Calculated properties

At the HSE level, FrLi2AgS2 (C2/m) (remark: doubtful: the cell and its end members may not have kept one structure) shows a ΔE_mix vs. P-3m1 FrLi₃S₂ and P-3m1 FrAg₃S₂ of -19.06 meV/atom.